Computed values

TASK gives C$_{12}$H$_{12}$S$_{4}$ [#14] a hole effective mass (harmonic mean over directions) of 0.886 m_0.
r2SCAN+D3(BJ)-ATM gives C$_{6}$H$_{6}$Cl$_{2}$N$_{2}$O [#2] (remark: doubtful) a hole effective mass (harmonic mean over directions) of 3.017 m_0.